An O atom (bonded to 2 In and 1 Ga at 1.84 to 2.17 Å) in InGaZnO4 in the amorphous phase (pristine structure from quench run 4) was studied in r2SCAN with semicore states (remark: such values missed their lab check; a learned potential made the glass), where its quadrupole coupling C_Q of ¹⁷O equals 5.39 MHz.